Simulation summary

single Cu atom on freestanding pristine monolayer 1T-HfS₂ by HSE06+rVV10 on r²SCAN+rVV10 geometries (remark: not checked against measurements; may not be converged) -> permeation barrier across the sheet, referenced to the landing site 2.79 eV
Ru (P6₃/mmc), in biaxial tension in (0001), equal strains in the plane, free along its normal by RPBE -> mean in-plane Cauchy stress at a biaxial strain of 12% 32.3 GPa, mean in-plane Cauchy stress at a biaxial strain of 14% 32.2 GPa, mean in-plane Cauchy stress at a biaxial strain of 16% 30.3 GPa